We ran PET-OMat-S (machine-learned potential) on Ga-site Sn in Ta2GaC MAX phase (site fraction 1/8) and found that its ΔE_sub is 0.7 eV. We ran r2SCAN+D3(BJ) on tantalum cadmium sulfide (Ta5CdS12) (space group P31m) (middle pair) and found that its electronic density of states near the Fermi level (within about 0.4 eV) is 0.320 states/eV per atom. We ran DFT (PBEsol) on a neutral Ta vacancy defect in intermetallic Ta2Nb2Mn (space group I4/mmm) (periodic cell with 25 atoms) and found that its electronic density of states near the Fermi level (within about 0.4 eV) is 1.045 states/eV per atom. We ran r2SCAN+SOC on a neutral Mo-on-S antisite (site 3 of 6) in TaMoS3Se (space group P3m1) (36-atom cell, from the pure elements) (remark: doubtful: it includes the strain energy of another functional's geometry) and found that its E_f is 4.0 eV. When a (0 1 0)-oriented surface of copper tin telluride (Cu2SnTe3) (space group Imm2) (12.9 Å slab) is calculated with HSE06 hybrid DFT (remark: doubtful), the calculated direct band gap is 0.536 eV. We ran AM05 on S-site Se (next to 3 Co and 1 S) in cobalt copper sulfide (Co3CuS8) (space group R-3) (site fraction 1/16) and found that its electronic density of states near the Fermi level (within about 0.4 eV) is 0.575 states/eV per atom. When a (0 1 0)-oriented surface of In3GaNAs3 (space group Cm) (10.1 Å slab) is calculated with HSE06 hybrid DFT, the ionization energy is 5.3 eV. When intermetallic Ba2CuGa7 (space group Cmm2) is calculated with r2SCAN meta-GGA, the lattice parameter a is 6.342 Å, the unit-cell parameter b is 6.348 Å and the cell parameter along the c axis is 10.84 Å.